Formula & Symmetry & Case & Method & Remark & Surface energy [J/m2] \\
\hline
LiZrTa & P6$_{3}$/mmc & (10$\bar{1}$0) face, 8.2 Å film & PBE & - & 1.32 \\
SnCd2Se2Te & P-3m1 & (11-20) surface, 4.2 Å film & PBE+D3 & doubtful: it includes the strain energy of another functional's geometry & 0.44 \\